Calculated properties

Crystal  Space group  System  observed  Method  Remark  Result
monoclinic AlGaSb6Y4  Pm, monoclinic  -  -  DFT-PBE  -  mean atomic volume 30 Å³/atom
gamma titanium aluminide  -  -  -  DFT-PBE  -  mean atomic volume 16 Å³/atom
orthorhombic O8Ti2VW  Cmmm, orthorhombic  -  -  DFT-PBEsol  not the ground state  E_form -2.7 eV/atom
tetragonal KMgN2Y  P-4m2, tetragonal  -  -  TPSS  -  calculated Eg (direct) 1.615 eV
tetragonal Ba2GaO6Ta  P4/mmm, tetragonal  -  -  DFT-PBEsol  -  Hill-averaged shear modulus GH 102.8 GPa; polycrystalline Young's modulus (Hill) 254.7 GPa; elastic stiffness coefficient c11 331.4 GPa; elastic stiffness coefficient c12 103.3 GPa; elastic stiffness coefficient c13 100.0 GPa
15R-zinc(II) sulfide  -  -  -  DFT-PBEsol  -  relative total energy (P63mc phase taken as zero) 0.31 meV/atom
trigonal GaIn2Sb3  P3m1, trigonal  -  -  DFT-r2SCAN  -  mean atomic volume 33 Å³/atom
cubic As4GaIn3  P-43m, cubic  -  -  SCAN  -  mean atomic volume 27 Å³/atom
HfTi3O8  Cmmm  +4.5% biaxial strain in the (010) plane, other dimensions held  -  PET-OMat-S (machine-learned potential)  -  energy relative to the unstrained structure 74.76 meV/atom; average of the two in-plane principal stresses (tension taken as positive) 21.28 GPa
Bi2Sb2P3Br3  Cm  -  -  DFT-PBEsol  -  E_form 0.0 eV/atom
Cu2ScGaO4  P-3m1  -  -  DFT (LDA)  -  Hill-averaged shear modulus GH 53.78 GPa; polycrystalline Young's modulus (Hill) 145.7 GPa; elastic stiffness coefficient c11 233.2 GPa; elastic stiffness coefficient c12 86.73 GPa; elastic stiffness coefficient c13 120.7 GPa
rhombohedral TiSiO4 (titanium orthosilicate)  R-3m, rhombohedral  -  -  MACE-MPA-0 (machine-learned potential)  without LO-TO splitting  highest phonon wavenumber at q = 0 (without LO–TO splitting) 1094 1/cm
CuPt-ordered AsGa2P  -  +2% biaxial strain in the (0001) plane  GaP0.5As0.5 (alloy, F-43m): smallest direct gap = 2.04 eV (polycrystal, 1e+17 carriers per cm³, 300 K, electroreflectance)  PBE0@PBE  -  calculated Eg (direct) 2.053 eV
YScAl2O6  P-3m1  -  -  DFT-PBE  -  conduction-band effective mass 0.42 m_e
TaPt3SSe7  P3m1  -  -  DFT (LDA)  -  mean atomic volume 20 Å³/atom
PbF2  Fm-3m  -  band gap = 5.0 eV (cubic)  DFT-HSE06  -  calculated Eg (direct) 5.742 eV